Calculated properties

Calculations on the initial uptake of bis(cyclopentadienyl)ruthenium with no inhibitor on bare WC(0001), ending in W versus amorphous SiO2 with 4.1 OH per nm² (at 10 Pa precursor) with transition-state theory on rev-vdW-DF2//r²SCAN+rVV10 (no better than guessing on published processes) (remark: this method missed its lab check on sticking probabilities; first steps on ideal surfaces, not a film's selectivity; one patch of a glass that a learned potential made; the slab has a lower form; this approach missed its lab check on selectivity; uptake on WC(0001) may be too high) yield a log10 of the uptake rate on WC(0001) over that on SiO2 (150 °C) of 18.1, a log10 of the uptake rate on WC(0001) over that on SiO2 (250 °C) of 14.6 and a log10 of the uptake rate on WC(0001) over that on SiO2 (350 °C) of 12.2.